At the ωB97M-V//PBE0-D3(BJ) level, the gas-phase reaction B(OtBu)3 + NH3 → B(NH2)(OtBu)2 + tBuOH (remark: not checked against measurements) shows an enthalpy of reaction at 298 K of 41.2 kJ/mol, a reaction free energy at 298 K and 1 bar of 26 kJ/mol, a reaction free energy at 500 K and 1 bar of 13 kJ/mol and a reaction free energy at 700 K and 1 bar of 0.0 kJ/mol.